Computed values

BaCa$_{2}$Cd$_{6}$P$_{6}$ (#162); r²SCAN; density 5.06 g/cm³; energy above competing phases 20 meV/atom; cohesive energy 2.92 eV/atom